Computed values

Task: estimate the r²SCAN result for the (110) surface of YV2Al20 (Fd-3m) (ending in half a plane of VAl over 2 Al).
Answer: specific surface energy 1.32 J m-2